## CaMg7Cd8Te4Se12 (P1)
HSEsol results
formation energy: -1.01 eV per atom

## Bi1 Pd4 Pt4 (No. 139)
r²SCAN results
magnetic moment: 0.00 Bohr magnetons per atom